{"compound": "CaCdSe2", "space_group": "Pmn2_1, #31", "method": "r²SCAN", "calculated least direct gap [eV]": 1.09}
{"compound": "Al3P3N8", "space_group": "P-1, #2", "system": "spin-restricted", "method": "HSE", "calculated least direct gap [eV]": 5.59, "density [g/cm³]": 3.21}
{"compound": "Zr6MnRu3Al2O2", "space_group": "P4mm, #99", "method": "r²SCAN", "remark": "the magnetic order is undecided", "magnetic moment [μB/atom]": 0.21}
{"compound": "V9Cr3Ni4", "space_group": "P-42m", "method": "r²SCAN", "magnetic moment [μB/atom]": 0.01}